{"formula": "orthorhombic BNbPt", "sg": "Cmcm", "xc": "r2SCAN meta-GGA", "C11 [GPa]": 362, "C12 [GPa]": 205, "C13 [GPa]": 249, "C22 [GPa]": 424, "C23 [GPa]": 197, "C33 [GPa]": 369}
{"formula": "tetragonal NbPd2Zn", "sg": "P4/mmm", "xc": "r2SCAN meta-GGA", "C11 [GPa]": 301, "C12 [GPa]": 98.3, "C13 [GPa]": 155, "C33 [GPa]": 233, "C44 [GPa]": 106, "C66 [GPa]": 49.5}
{"formula": "tetragonal GaIn2Ti9", "sg": "P4/mmm", "xc": "r2SCAN meta-GGA", "C11 [GPa]": 111, "C12 [GPa]": 103, "C13 [GPa]": 91.3, "C33 [GPa]": 119, "C44 [GPa]": 84.8, "C66 [GPa]": 81.8}
{"formula": "monoclinic H2O5V2", "sg": "C2/m", "xc": "r²SCAN+U+rVV10", "C46 [GPa]": -3.3}
{"formula": "tetragonal BaCu2P2", "sg": "I4/mmm", "xc": "r2SCAN meta-GGA", "C11 [GPa]": 151, "C12 [GPa]": 21.8, "C13 [GPa]": 57.3, "C33 [GPa]": 81.9, "C44 [GPa]": 47.2, "C66 [GPa]": 31.2}
{"formula": "monoclinic Ga2Pd8Te", "sg": "C2/m", "xc": "r2SCAN meta-GGA", "C44 [GPa]": 53.2, "C55 [GPa]": 27.2, "C66 [GPa]": 52.8, "C15 [GPa]": -13.3, "C25 [GPa]": 2.2, "C35 [GPa]": -0.6}
{"formula": "monoclinic barium thiosilicate", "sg": "P2_1/m", "xc": "r²SCAN+rVV10", "C46 [GPa]": -2.8}
{"formula": "monoclinic O8P2PtSr", "sg": "C2/c", "xc": "r2SCAN meta-GGA", "C11 [GPa]": 101, "C12 [GPa]": 71.9, "C13 [GPa]": 40.5, "C22 [GPa]": 203, "C23 [GPa]": 70.2, "C33 [GPa]": 143}
{"formula": "Hf2ON2", "sg": "P1", "xc": "r2SCAN meta-GGA", "C24 [GPa]": -0.5, "C25 [GPa]": -2.0, "C26 [GPa]": -6.4, "C34 [GPa]": -0.1, "C35 [GPa]": -0.4, "C36 [GPa]": 7.0}
{"formula": "trigonal Al2Ti3V", "sg": "P-3m1", "xc": "r2SCAN meta-GGA", "C11 [GPa]": 228, "C12 [GPa]": 84.0, "C13 [GPa]": 38.3, "C33 [GPa]": 254, "C44 [GPa]": 62.0, "C14 [GPa]": 11.4}
{"formula": "ZrTi2Ni4As4", "sg": "Pm", "xc": "r2SCAN meta-GGA", "C11 [GPa]": 215, "C12 [GPa]": 102, "C13 [GPa]": 104, "C22 [GPa]": 235, "C23 [GPa]": 113, "C33 [GPa]": 264}
{"formula": "monoclinic BiMn2O12Sr3Ti2", "sg": "C2/m", "xc": "r²SCAN+U", "C44 [GPa]": 96.6, "C55 [GPa]": 108, "C66 [GPa]": 107, "C15 [GPa]": 8.4, "C25 [GPa]": 1.0, "C35 [GPa]": 10.7}